Ag$_{2}$HgSF$_{2}$ in Cmcm, No. 63; r²SCAN; energy separation between the two highest valence bands 0.29 eV
Ca$_{2}$Cu$_{3}$AuSn$_{4}$ in P-4m2, No. 115; r²SCAN; reflectance dip wavelength 520 nm; reflectivity at the dip 38 %
TiNb$_{2}$Ge$_{6}$ in C222, No. 21; r²SCAN; 450 nm reflectance 57 %; 550 nm reflectance 58 %; 633 nm reflectance 58 %; 650 nm reflectance 57 %
YAg$_{6}$Zn$_{6}$ in Immm, No. 71; r²SCAN; plasma frequency 5.01 eV; rms electron group velocity at E$_{F}$ 6.73 ×10⁵ m/s; interconnect figure of merit ρλ 14.6 ×10⁻¹⁶ Ω m²; minimum plasma energy ħω_p 4.75 eV; largest principal plasma frequency 5.44 eV; ρλ product along the best axis 12.2 ×10⁻¹⁶ Ω m²